Calculated properties

1. Ag₂AsSe₃ (Imm2), (100) surface plane, d_slab = 9.1 Å: HSE06 (remark: doubtful: it includes the strain energy of another functional's geometry) specific surface energy 0.1 J/m²
2. MnSb2 (Pa-3), (001) surface, 9.7 Å film: HSE06 (remark: doubtful: it includes the strain energy of another functional's geometry) specific surface energy 0.7 J/m²
3. LaIrAl₃ (I4mm), (100) surface plane, d_slab = 6.4 Å: BLYP (remark: doubtful: it includes the strain energy of another functional's geometry) specific surface energy 0.9 J/m²
4. Co3PdNi2 (P3m1), (11-20) surface, 5.1 Å film: r²SCAN+rVV10 (remark: doubtful: it includes the strain energy of another functional's geometry) specific surface energy 2.4 J/m²
5. HfN (P6₃/mmc), (101̄0) surface plane, d_slab = 8.1 Å: MS-B86bl (remark: doubtful: it includes the strain energy of another functional's geometry) specific surface energy 2.1 J/m²
6. Mg₅IrPd₄ (P4/mmm), (101) surface plane, d_slab = 9.3 Å: PET-OMAD-S (machine-learned potential) specific surface energy 1.7 J/m²
7. Ba₄Sr₄Ca₅ (I4/m), (100) surface plane, d_slab = 14.8 Å: vdW-DF2 (remark: doubtful: it includes the strain energy of another functional's geometry) specific surface energy 0.3 J/m²
8. CsTl4I5 (Immm), (100) surface, 9.9 Å film: GAM (remark: doubtful: it includes the strain energy of another functional's geometry) specific surface energy 0.1 J/m²